S on an interstitial site at the 90° Lomer dislocation in Si (#227) (Burgers vector 1/2⟨110⟩, line along ⟨110⟩, glide plane (001), core structure: 5/7 ring, one defect per 15.4 Å of line) was studied in r²SCAN (remark: this method missed its lab check; the crystal between the cell's cores is strongly sheared), where its defect–dislocation binding energy for q = 0, positive for attraction equals 2.86 eV.